[scalar-relativistic ωB97M-V] isolated system of one neutral boron atom and one neutral vanadium atom, lowest electronic state found, relative to the separate atoms (remark: not checked against measurements): two-body interaction energy at 1.4 Å separation = 0.578 eV, two-body interaction energy at 1.5 Å separation = -0.421 eV, two-body interaction energy at 1.6 Å separation = -0.922 eV
[scalar-relativistic LDA] isolated system of one neutral phosphorus atom and one neutral potassium atom, lowest electronic state found, relative to the separate atoms (remark: not checked against measurements): two-body interaction energy at 1 Å separation = 80.01 eV, two-body interaction energy at 1.1 Å separation = 50.89 eV, two-body interaction energy at 1.2 Å separation = 32.37 eV, two-body interaction energy at 1.3 Å separation = 20.70 eV, two-body interaction energy at 1.4 Å separation = 13.34 eV, two-body interaction energy at 1.5 Å separation = 8.655 eV
[scalar-relativistic LDA] isolated system of one neutral nitrogen atom and one neutral neon atom, lowest electronic state found, relative to the separate atoms (remark: not checked against measurements): two-body interaction energy at 0.3 Å separation = 763.5 eV, two-body interaction energy at 0.35 Å separation = 535.2 eV, two-body interaction energy at 0.4 Å separation = 378.9 eV, two-body interaction energy at 0.45 Å separation = 271.0 eV, two-body interaction energy at 0.5 Å separation = 195.8 eV, two-body interaction energy at 0.6 Å separation = 105.4 eV
[scalar-relativistic MP2] isolated system of one neutral magnesium atom and one neutral antimony atom, lowest electronic state found, relative to the separate atoms (remark: not checked against measurements): two-body interaction energy at 2 Å separation = 2.549 eV, two-body interaction energy at 2.2 Å separation = 0.747 eV, two-body interaction energy at 2.6 Å separation = -0.189 eV